Within DFT (PBEsol), FeIn$_2$SnO$_6$ (R$\bar{3}$) (spins alternating (10-11) planes) is found to have an electronic DOS in a window of about ±0.4 eV centered on the Fermi energy of 0.405 states/eV per atom, a max. atomic spin moment m$_s$ of 3.563 Bohr magnetons and an E − E$_{FM}$ (reference started ferromagnetic) of 25.95 meV per Fe atom.
Ni$_5$InCu$_4$Bi$_2$ (Cm) (on the lattice of Ni5AgCu4Bi2) was studied in hybrid DFT (HSE06), where its electronic DOS in a window of about ±0.4 eV centered on the Fermi energy equals 0.354 states/eV per atom.